Calculated properties

At the r2SCAN level, Zn diffusion in the Cu bulk (remark: this method missed its lab check) shows a migration energy of the substitutional zinc–copper vacancy complex of 0.81 eV.

At the RPBE on r2SCAN geometries level, the Ga primary knock-on atom (PKA) in gallium(III) antimonide [#216] (bonded to 4 Sb, 144-atom cell at 0 K, kicked along [0.34 0.92 -1], 49° from pointing at a bonded neighbour, on a line that passes 1.1 Å from the Ga atom 4.2 Å ahead, one trajectory after a recoil of 6.91 eV) (remark: not checked against measurements) shows an excess energy of the relaxed damaged cell over the undamaged cell of 3.14 eV.